{"compound": "rhombohedral BiFeO3", "space_group": "R3m, No. 160", "method": "PET-OMat-S (machine-learned potential)", "relative energy E_rel (reference: R3c structure) [meV per atom]": 36.21}
{"compound": "orthorhombic LiTaO3", "space_group": "Cmcm, No. 63", "method": "DFT (PBE)", "relative energy E_rel (reference: R3c structure) [meV per atom]": 146.8}
{"compound": "ilmenite-type NaNbO3", "space_group": "R-3", "method": "DFT (PBE)", "relative energy E_rel (reference: R3c structure) [meV per atom]": -12.03}
{"compound": "paraelectric LiNbO3", "space_group": "R-3c", "method": "DFT (LDA)", "remark": "doubtful: it includes the strain energy of another functional's geometry", "relative energy E_rel (reference: R3c structure) [meV per atom]": 25.47}
{"compound": "ilmenite-type ZnSnO3", "space_group": "R-3", "method": "SevenNet-l3i5 (machine-learned potential)", "relative energy E_rel (reference: R3c structure) [meV per atom]": 10.91}